PBEsol (partly with r2SCAN force constants) + T-matrix and Boltzmann transport predicts that Ge at the Zn position in cubic zinc selenide (charge state +2, free-carrier scattering neglected) (remark: the same calculation in r2SCAN missed its lab check on dopants that give free carriers; the defect's scattering is probably a little low; the change in the bonds probably reaches beyond the atoms calculated) has a threshold defect concentration (lowering the lattice thermal conductivity at 300 K by 10%) of 5.5e+19 cm⁻³ and a threshold defect concentration (lowering the lattice thermal conductivity at 300 K by 50%) of 9.6e+20 cm⁻³.

r2SCAN + T-matrix and Boltzmann transport gives Nb on Ga's site in beta-Ga2O3 (C2/m) (octahedral Ga site, charge +1, 1 unpaired electron, no free-carrier scattering, averaged over directions) (remark: this method missed its lab check on dopants that give free carriers; the defect's scattering is probably a little low; leaves out scattering by the defect's spin or reorientation) a threshold defect concentration (lowering the lattice thermal conductivity at 300 K by 10%) of 1.1e+20 cm⁻³.